DFT results

compound & space group & system & theory & result \\
\hline
Sr2PtCu & P6_3/mmc & biaxial ε∥ = +1.5%, (0001) plane & r²SCAN & a-axis lattice constant 4.429 Å; length of lattice vector c 15.51 Å; mass density 5.471 g/cc; mean nearest-neighbor separation 2.872 Å; d_min(Pt–first shell) 2.557 Å; longest Pt bond length in the first coordination shell 2.557 Å \\
Sn2As2Te5 & P-3m1 & biaxial ε∥ = -1.5%, (0001) plane & r²SCAN+rVV10 & a-axis lattice constant 4.170 Å; length of lattice vector c 17.56 Å; mass density 6.438 g/cc; mean nearest-neighbor separation 2.965 Å; d_min(As–first shell) 2.834 Å; longest As bond length in the first coordination shell 3.028 Å \\
Hf3IrAu2Al3 & P-62m & - & r²SCAN & a-axis lattice constant 6.697 Å; length of lattice vector c 4.093 Å; mass density 12.56 g/cc; mean nearest-neighbor separation 2.648 Å; d_min(Au–first shell) 2.599 Å; longest Au bond length in the first coordination shell 2.879 Å \\
Pb2Sn6Se7S & Cm & biaxial ε∥ = -2%, (010) plane & r²SCAN+rVV10 & a-axis lattice constant 12.43 Å; lattice parameter b 8.583 Å; length of lattice vector c 8.452 Å; mass density 6.768 g/cc; mean nearest-neighbor separation 2.715 Å; d_min(Se–first shell) 2.665 Å \\